Within ωB97M-V//PBE0-D3(BJ), gaseous Sn(NH2)2 is found to have a ground-state spin multiplicity (2S+1) of 1.

Within ωB97M-V//ωB97X-D3(BJ), gaseous Rh(C2H4)(CO)⁺ (cation of: carbonyl(ethylene)rhodium) (remark: a ground state's spin is unsure) is found to have a multiplicity of the electronic ground state of 1.